{"formula": "amorphous In-Ga-Zn oxide (In:Ga:Zn = 2:1:2)", "case": "O atom (neighbours Ga at 1.80 Å (which has 4 O), Ga at 1.89 Å (3 O), Zn at 1.95 Å (5 O); 3.0 Å from the defect) at an O vacancy with one H 3.2 Å away (charge -1; as H on metal; the missing O was bonded to 1 In, 1 Ga and 2 Zn; the metals nearest to the vacant site are Ga at 1.5 Å, In at 1.9 Å, Zn at 2.2 Å, In at 3.0 Å and In at 3.6 Å)", "xc": "r2SCAN ΔSCF", "remark": "not checked against measurements; a learned potential made the glass; metals trap two of the electrons, and in HSE06 such forms are almost never as stable as charge +1; without the cell's charged background, about 0.2 eV higher per unit of positive charge", "O 1s BE shift vs. mean O BE of the defect-free film [eV]": -0.10}
{"formula": "(0001) face of hexagonal-phase La2O3 after hydroxylation, with OH at an areal density of 10.0 nm⁻²", "case": "surface O atom (bonded to 2 La, and to Ta of the adsorbate; 0.1 Å above the adsorbate-free surface's top heavy atom) beside the adsorbed product of the step O-H* + Ta(NMe2)5 → O-Ta(NMe2)4* + HNMe2, adsorbed at a surface density of 0.83 × 10¹⁴ per cm²", "xc": "HSE06 ΔSCF on r2SCAN+rVV10 geometries", "remark": "its lab check passed, but had no case like this; one of several forms of this termination; the surface is metastable, as it has a lower form; the substrate's O line converged slowly; the product may have lower forms; a little less sure, as it converged slowly", "EB(O 1s) − EB(substrate O 1s) [eV]": 0.80}
{"formula": "amorphous In-Ga-Zn oxide (In:Ga:Zn = 4:1:1)", "case": "O atom (neighbours Ga at 1.88 Å (which has 4 O), Zn at 1.93 Å (4 O), Zn at 2.00 Å (4 O), In at 2.39 Å (6 O)), defect-free, quenched sample 7", "xc": "LAK ΔSCF on r2SCAN geometries", "remark": "not checked against measurements; a learned potential made the glass", "O 1s BE shift vs. mean O BE of the defect-free film [eV]": 0.11}
{"formula": "amorphous In-Zn mixed oxide with a molar In-to-Zn ratio of 1:2", "case": "O atom (neighbours Zn at 1.87 Å (which has 3 O), Zn at 1.99 Å (4 O), Zn at 2.00 Å (4 O), Zn at 2.03 Å (4 O); 2.8 Å from the defect) at an O vacancy (charge +2; the missing O was bonded to 1 In and 3 Zn; nearest metals Zn at 1.6 Å, Zn at 2.2 Å, Zn at 2.2 Å, In at 3.2 Å and In at 3.3 Å)", "xc": "HSE06 ΔSCF on r2SCAN geometries", "remark": "not checked against measurements; a learned potential made the glass; includes a lasting rearrangement of the glass; without the cell's charged background, about 0.2 eV higher per unit of positive charge", "O 1s BE shift vs. mean O BE of the defect-free film [eV]": 1.04}